Calculated properties

* Mg2NiAu (P4/mmm): DFT-r2SCAN real part of the dielectric constant at a wavelength of 633 nm -3.9, imaginary part of the dielectric constant at a wavelength of 633 nm 17
* AgTi3N (Cmcm): DFT-r2SCAN real part of the dielectric constant at a wavelength of 633 nm -3.1, imaginary part of the dielectric constant at a wavelength of 633 nm 20
* V3HfC2As2 (P3m1): DFT-r2SCAN real part of the dielectric constant at a wavelength of 633 nm -1.4, imaginary part of the dielectric constant at a wavelength of 633 nm 19
* La6Ir4Pd (I-42m): DFT-r2SCAN real part of the dielectric constant at a wavelength of 633 nm 6.3, imaginary part of the dielectric constant at a wavelength of 633 nm 22
* PtAu (R-3m): DFT-r2SCAN real part of the dielectric constant at a wavelength of 633 nm -15, imaginary part of the dielectric constant at a wavelength of 633 nm 17
* ZnVNbTi (P4mm): DFT-r2SCAN real part of the dielectric constant at a wavelength of 633 nm 0.91, imaginary part of the dielectric constant at a wavelength of 633 nm 23
* Pd2Ca3As4 (C2/m): DFT-r2SCAN real part of the dielectric constant at a wavelength of 633 nm 14, imaginary part of the dielectric constant at a wavelength of 633 nm 15
* Sn6Ir4Hf (I-42m): DFT-r2SCAN real part of the dielectric constant at a wavelength of 633 nm 8.7, imaginary part of the dielectric constant at a wavelength of 633 nm 13
* Sn4As3 (R-3m): r2SCAN+rVV10 real part of the dielectric constant at a wavelength of 633 nm -19, imaginary part of the dielectric constant at a wavelength of 633 nm 47
* Pt6PdNb (Fmmm): DFT-r2SCAN real part of the dielectric constant at a wavelength of 633 nm -10, imaginary part of the dielectric constant at a wavelength of 633 nm 33
* Sc2SiP (Cmcm): DFT-r2SCAN real part of the dielectric constant at a wavelength of 633 nm 9.1, imaginary part of the dielectric constant at a wavelength of 633 nm 13
* Cu2Mg3La2 (C2/m): DFT-r2SCAN real part of the dielectric constant at a wavelength of 633 nm -9.1, imaginary part of the dielectric constant at a wavelength of 633 nm 21